{"compound": "Cr4ZnGaS8", "space_group": "I-4m2", "system": "neutral Zn antisite on the S site (next to 3 Cr and 1 Zn), 28-atom supercell", "method": "r²SCAN", "mean outward relaxation of the nearest neighbours around the defect [Å]": 0.145, "max. displacement of host atoms [Å]": 0.239}